{"compound": "isolated slab with 6 metal-atom layers built from bulk P42/nmc HfO2 in the (001) orientation", "system": "indexed with a = 3.6 Å, b = 3.6 Å, c = 5.2 Å, coverage of 2 H2O per 25 Å² on each surface", "method": "PBEsol on r2SCAN+rVV10 geometries", "remark": "not checked against measurements; the film left that phase as it relaxed, and what it became depends on the search", "excess energy per surface area (mean of both faces, relative to the crystal and free H2O at 0 K) [J/m²]": -0.501, "energy relative to the bulk monoclinic (P21/c) phase and free H2O at 0 K [meV per cation]": 2.4}
{"compound": "a free-standing (001) film of 6 cation layers cut from tetragonal (P42/nmc) Hf0.5Zr0.5O2", "system": "indexed on a 3.6 × 3.6 × 5.2 Å cell, Hf and Zr in alternate planes, with 1 × (O replaced by 2 F) on each face per 26 Å² cell", "method": "r2SCAN+rVV10", "remark": "not checked against measurements; the film left that phase as it relaxed, and what it became depends on the search", "excess energy per surface area (mean of both faces, relative to the crystal and free HF and H2O at 0 K) [J/m²]": -0.130, "energy relative to the bulk monoclinic (P21/c) phase and free HF and H2O at 0 K [meV per cation]": 59.9, "energy change from the bare film (per O replaced by 2 F, taking up HF and giving off H2O, negative if favorable) [eV]": -2.931, "magnitude of the difference between its faces' vacuum levels [eV]": 0.00}
{"compound": "free-standing cubic (P-43m) ZrO2(111) slab with 5 cation layers", "system": "surface loading of 1 HF for every 45 Å² of each face", "method": "PBEsol on r2SCAN+rVV10 geometries", "remark": "not checked against measurements; the film left that phase as it relaxed, and what it became depends on the search", "excess energy per surface area (mean of both faces, relative to the crystal and free HF at 0 K) [J/m²]": 0.335, "energy relative to the bulk monoclinic (P21/c) phase and free HF at 0 K [meV per cation]": 194.4}